We ran rVV10 on rhombohedral mercury monoxide (HgO) in R3m, #160 (on the lattice of CdO) and found that its density of states within about 0.2 eV of the Fermi energy is 0.110 states/eV per atom. We ran HSEsol on tetragonal La3Ga2 in I4/mmm, #139 (+3% biaxial strain in the (001) plane, other dimensions held) and found that its density of states within about 0.2 eV of the Fermi energy is 1.017 states/eV per atom, its strain energy per atom is 13.80 meV atom⁻¹ and its average of the two in-plane principal stresses (tension taken as positive) is 2.636 GPa. We ran WC on LiYSe2 in P4/mmm (on the lattice of LiYS2) and found that its density of states within about 0.2 eV of the Fermi energy is 0.117 states/eV per atom. We ran HSE06 on SrTi2N3 in Immm and found that its density of states within about 0.2 eV of the Fermi energy is 0.274 states/eV per atom, its GH is 110.5 GPa, its VRH-averaged elastic modulus E is 276.2 GPa, its Hill-averaged Poisson ratio is 0.250, its vL (polycrystal) is 8.099 km s⁻¹ and its transverse elastic wave velocity in the polycrystal is 4.678 km s⁻¹. When rhombohedral SnGe6Pb in R3m, #160 is calculated with LDA, the density of states within about 0.2 eV of the Fermi energy is 0.216 states/eV per atom. When trigonal Ga2Al2AsSb3 in P3m1, #156 (+2% biaxial strain in the (11-20) plane) is calculated with LDA, the density of states within about 0.2 eV of the Fermi energy is 0.029 states/eV per atom, the strain energy per atom is 7.871 meV atom⁻¹ and the average of the two in-plane principal stresses (tension taken as positive) is 2.330 GPa. We ran OFR2 on Ti4CdC2P in P-6m2 and found that its density of states within about 0.2 eV of the Fermi energy is 0.589 states/eV per atom. We ran r²SCAN on tetragonal Ba2Sb in I4/mmm, #139 and found that its density of states within about 0.2 eV of the Fermi energy is 0.516 states/eV per atom. When orthorhombic Ti2LiAl3 in Cmmm, #65 (on the lattice of Ti2ZnAl3) is calculated with r²SCAN, the density of states within about 0.2 eV of the Fermi energy is 0.480 states/eV per atom, the orientationally averaged unscreened plasma frequency is 3.438 eV and the bulk resistivity × MFP, directional mean is 17.21 10⁻¹⁶ Ω m². When hexagonal Nb4ZnGeC2 in P-6m2, #187 is calculated with PBEsol, the density of states within about 0.2 eV of the Fermi energy is 0.415 states/eV per atom, the GH is 102.5 GPa, the VRH-averaged elastic modulus E is 259.7 GPa, the second-order elastic constant C11 is 319.6 GPa, the second-order elastic constant C12 is 113.4 GPa and the second-order elastic constant C13 is 138.4 GPa. When Hf2AlC MAX phase in P6_3/mmc, #194 (on the lattice of Hf2GaC) is calculated with SOGGA, the density of states within about 0.2 eV of the Fermi energy is 0.289 states/eV per atom. When WB in Cmcm (on the lattice of CrB) is calculated with LDA (VWN), the density of states within about 0.2 eV of the Fermi energy is 0.299 states/eV per atom and the Fermi-surface average of vF is 8.420 10⁵ m/s. We ran r2SCAN+rVV10 on ScZrIr2 in P4/mmm and found that its density of states within about 0.2 eV of the Fermi energy is 0.503 states/eV per atom and its Fermi-surface average of vF is 4.820 10⁵ m/s. We ran r²SCAN on cubic MgYCuGa in F-43m, #216 and found that its density of states within about 0.2 eV of the Fermi energy is 0.317 states/eV per atom, its Fermi-surface average of vF is 7.971 10⁵ m/s, its orientationally averaged unscreened plasma frequency is 5.438 eV and its bulk resistivity × MFP, directional mean is 14.06 10⁻¹⁶ Ω m². We ran r²SCAN on hexagonal AgCuMn2O4 in P-6m2, #187 (remark: not the ground state) and found that its density of states within about 0.2 eV of the Fermi energy is 0.401 states/eV per atom, its spin polarisation near the Fermi level is 100 % and its maximum atom-resolved spin moment is 3.651 μ_B. When rhombohedral Ti2Se3 in R-3c, #167 is calculated with PBEsol, the density of states within about 0.2 eV of the Fermi energy is 0.807 states/eV per atom, the GH is 50.12 GPa, the VRH-averaged elastic modulus E is 126.6 GPa, the second-order elastic constant C11 is 136.3 GPa, the second-order elastic constant C12 is 49.30 GPa and the second-order elastic constant C13 is 70.33 GPa. When Ti2FeIr2PdAl2 in P-4m2 (+1% biaxial strain in the (001) plane) is calculated with HSE12s, the density of states within about 0.2 eV of the Fermi energy is 0.375 states/eV per atom, the spin polarisation near the Fermi level is 26.63 % and the maximum atom-resolved spin moment is 2.978 μ_B. When tetragonal Sc2CuAg in P4/mmm, #123 is calculated with HSE06 (remark: doubtful), the density of states within about 0.2 eV of the Fermi energy is 0.536 states/eV per atom and the Fermi-surface average of vF is 5.769 10⁵ m/s. When hexagonal WCu in P6_3/mmc, #194 is calculated with r²SCAN, the density of states within about 0.2 eV of the Fermi energy is 1.013 states/eV per atom, the Fermi-surface average of vF is 3.046 10⁵ m/s, the orientationally averaged unscreened plasma frequency is 4.611 eV, the in-plane Drude plasma frequency is 4.507 eV, the ħω_p,c is 4.811 eV and the bulk resistivity × MFP, directional mean is 8.297 10⁻¹⁶ Ω m². We ran SG4 on tetragonal AuPd2In3 in P4/mmm, #123 and found that its density of states within about 0.2 eV of the Fermi energy is 0.311 states/eV per atom. When hexagonal MnGa2Al6 in P-62m, #189 is calculated with LAK (remark: doubtful), the density of states within about 0.2 eV of the Fermi energy is 0.293 states/eV per atom. We ran PBEsol on rhombohedral Ca2Pt3Zn in R-3m, #166 and found that its density of states within about 0.2 eV of the Fermi energy is 0.305 states/eV per atom, its GH is 55.22 GPa, its VRH-averaged elastic modulus E is 144.7 GPa, its second-order elastic constant C11 is 230.5 GPa, its second-order elastic constant C12 is 82.78 GPa and its second-order elastic constant C13 is 78.82 GPa. We ran r²SCAN on tetragonal Ru2CuAl in P4mm, #99 and found that its density of states within about 0.2 eV of the Fermi energy is 0.577 states/eV per atom, its Fermi-surface average of vF is 2.375 10⁵ m/s, its orientationally averaged unscreened plasma frequency is 3.035 eV, its in-plane Drude plasma frequency is 3.223 eV, its ħω_p,c is 2.620 eV and its bulk resistivity × MFP, directional mean is 22.08 10⁻¹⁶ Ω m². When tetragonal Mg5Y3 in I4/mmm, #139 (on the lattice of Mg5Sc3) is calculated with HSE06, the density of states within about 0.2 eV of the Fermi energy is 0.563 states/eV per atom. When monoclinic SrAgIn in C2/m, #12 is calculated with vdW-DF-cx, the density of states within about 0.2 eV of the Fermi energy is 0.580 states/eV per atom. We ran r2SCAN-L on trigonal Ta4Ti2C3 in P3m1, #156 and found that its density of states within about 0.2 eV of the Fermi energy is 0.728 states/eV per atom. When trigonal In2AlP2As in P-3m1, #164 is calculated with r2SCAN+rVV10, the density of states within about 0.2 eV of the Fermi energy is 0.404 states/eV per atom. We ran rVV10 on gray arsenic in R-3m, #166 (-3% uniaxial strain along [11-20]) and found that its density of states within about 0.2 eV of the Fermi energy is 0.137 states/eV per atom, its strain energy per atom is 4.867 meV atom⁻¹ and its uniaxial stress (+ tensile, − compressive) is -2.087 GPa. We ran HSE06 on trigonal AgNi2InSb in P3m1, #156 (on the lattice of CoNi2InSb) and found that its density of states within about 0.2 eV of the Fermi energy is 0.258 states/eV per atom. We ran r²SCAN on tetragonal TiPdAu in I4mm, #107 (-1% biaxial strain in the (110) plane) and found that its density of states within about 0.2 eV of the Fermi energy is 0.456 states/eV per atom, its Fermi-surface average of vF is 4.101 10⁵ m/s, its strain energy per atom is 3.775 meV atom⁻¹ and its average of the two in-plane principal stresses (tension taken as positive) is -3.937 GPa. We ran TM on ZrIrAuIn in F-43m and found that its density of states within about 0.2 eV of the Fermi energy is 0.622 states/eV per atom and its Fermi-surface average of vF is 4.661 10⁵ m/s. We ran PBEsol on cubic SrMgZnAl in F-43m, #216 (at 1.5 GPa) and found that its density of states within about 0.2 eV of the Fermi energy is 0.332 states/eV per atom and its Fermi-surface average of vF is 8.587 10⁵ m/s.